## YMgPt$_{2}$ (Fm-3m)
r2SCAN, for the best-conducting or the mean polarisation results
remark: above a zero of ε1 at 3.00 eV that is too damped to count
energy ħω_pl of the lowest plasma resonance (highest-conductivity or mean polarisation): 11.80 eV

## antiperovskite SrPt$_{3}$P
r2SCAN+rVV10, for the best-conducting or the mean polarisation results
energy ħω_pl of the lowest plasma resonance (highest-conductivity or mean polarisation): 14.01 eV

## rock-salt HfN (Fm-3m)
r2SCAN, for the best-conducting or the mean polarisation results
energy ħω_pl of the lowest plasma resonance (highest-conductivity or mean polarisation): 3.57 eV

## CaRh$_{2}$P$_{2}$ (I4/mmm), wavelength: 800, thickness: 10
PBEsol, for the best-conducting or the mean polarisation results
energy ħω_pl of the lowest plasma resonance (highest-conductivity or mean polarisation): 16.63 eV

## ThMg3C (Cmcm), wavelength: 532, thickness: 10
PBEsol, for the best-conducting or the mean polarisation results
energy ħω_pl of the lowest plasma resonance (highest-conductivity or mean polarisation): 13.51 eV

## Li2InSn (P4/mmm)
r2SCAN+rVV10, for the best-conducting or the mean polarisation results
energy ħω_pl of the lowest plasma resonance (highest-conductivity or mean polarisation): 12.24 eV

## SrMg$_{2}$Sn$_{2}$ (P4/nmm), wavelength: 633, thickness: 10
r2SCAN+rVV10, for the best-conducting or the mean polarisation results
remark: above a zero of ε1 at 1.45 eV that is too damped to count
energy ħω_pl of the lowest plasma resonance (highest-conductivity or mean polarisation): 11.70 eV

## Cs$_{4}$HgC$_{16}$ (P-3m1), wavelength: 633, thickness: 10
PBEsol, for the best-conducting or the mean polarisation results
energy ħω_pl of the lowest plasma resonance (highest-conductivity or mean polarisation): 2.13 eV